First-principles data

Formula, Space group, Theory, Volume [Å³/atom]
tetragonal Sr2TeH2, I4/mmm, PET-OMAD-S+D3(BJ) (machine-learned potential), 20.5
tetragonal Fe2PtB2, P4/mbm, DFT (r2SCAN), 10.0